DFT results

Ba3ZnInGe2 (C2/c)
functional: r2SCAN meta-GGA
volume: 33.0 Å³ per atom

orthorhombic Co4Ir2Ta3V (No. 38)
functional: PET-OMat-S (machine-learned potential)
volume: 13.7 Å³ per atom